We ran LDA on Ga2Li3(0001) surface (R-3m, #166) (13.8 Å thin film) and found that its work function Φ is 4.31 eV.